Simulation summary

Within PBE0-D3(BJ)//ωB97X-D3(BJ), the reaction AsOCl2(g) + e⁻ → AsCl2⁻(g) + O(g) (remark: not checked against measurements; a ground state's spin is unsure) is found to have a 0 K thermochemical limit for the reaction of 1.59 eV.
Within PBE0-D3(BJ)//ωB97X-D3(BJ), electron-impact dissociative attachment of HfF3(NH3) gas forming HfF2(NH3) and F⁻ (remark: not checked against measurements; the spin-orbit correction may lower a closed shell slightly too much) is found to have a 0 K thermochemical limit for the reaction of 3.48 eV.
the electron-induced cleavage of a free Ga(GeH3)Cl2 molecule into neutral GaCl2, the GeH3⁺ fragment ion and 2 outgoing electrons was studied in ωB97M-V//ωB97X-D3(BJ) (remark: not checked against measurements), where its 0 K thermochemical limit for the reaction equals 10.69 eV.
Within CCSD(T)//ωB97X-D3(BJ), the gas-phase ion-pair formation e⁻ + RhMe3 → RhMe2⁺ + CH3⁻ + e⁻ (remark: not checked against measurements; a ground state's spin is unsure) is found to have a 0 K thermochemical limit for the reaction of 10.49 eV.
the gas-phase dissociative electron attachment e⁻ + Mo(O)EtCl → MoEtCl + O⁻ was studied in r2SCAN-D4//ωB97X-D3(BJ) (remark: not checked against measurements; a ground state's spin is unsure), where its 0 K thermochemical limit for the reaction equals 4.83 eV.
the gas-phase ion-pair process e⁻ + RhO(OH)2 → RhO(OH)⁺ + OH⁻ + e⁻ was studied in r2SCAN-D4//ωB97X-D3(BJ) (remark: not checked against measurements), where its 0 K thermochemical limit for the reaction equals 10.99 eV.
the appearance of Ga⁺ from gas-phase GaBr under electron impact (co-products: Br + 2 e⁻) was studied in PBE0-D3(BJ)//ωB97X-D3(BJ) (remark: not checked against measurements), where its 0 K thermochemical limit for the reaction equals 10.21 eV.
the gas-phase DEA channel La(SiH3)Cl2 + e⁻ → LaCl2⁻ + SiH3 was studied in PBE0-D3(BJ)//ωB97X-D3(BJ) (remark: not checked against measurements), where its 0 K thermochemical limit for the reaction equals 1.20 eV.
the gas-phase EI fragmentation pathway CF2I + e⁻ → CF2 + I⁺ + 2e⁻ was studied in ωB97M-V//ωB97X-D3(BJ) (remark: not checked against measurements), where its 0 K thermochemical limit for the reaction equals 10.95 eV.
Within CCSD(T)//ωB97X-D3(BJ), the gas-phase EI fragmentation pathway CF2Cl2 + e⁻ → CF2Cl + Cl⁺ + 2e⁻ is found to have a 0 K thermochemical limit for the reaction of 16.34 eV.
the gas-phase dissociative electron attachment e⁻ + GaMe2(NMe2) → GaMe2 + NMe2⁻ was studied in PBE0-D3(BJ)//ωB97X-D3(BJ) (remark: not checked against measurements), where its 0 K thermochemical limit for the reaction equals 2.87 eV.
the gas-phase ion-pair formation e⁻ + (CH2SiCl2)2 → C2H4Cl3Si2⁺ (SMILES Cl[Si]1C[Si](Cl)(Cl)C1) (rearranged) + Cl⁻ + e⁻ (parent molecule: 1,1,3,3-tetrachloro-1,3-disilacyclobutane) was studied in CCSD(T)//ωB97X-D3(BJ) (remark: not checked against measurements), where its 0 K thermochemical limit for the reaction equals 8.43 eV.